Calculated properties

| Formula | Symmetry | Method | Remark | Formation enthalpy [eV per atom] |
|---|---|---|---|---|
| Sc4BiTe3 | I4/mmm | PET-OMat-S (machine-learned potential) | - | -0.99 |
| AgSCO3F3 | R-3 | HSE06+D3(BJ) | doubtful: it includes the strain energy of another functional's geometry | -1.32 |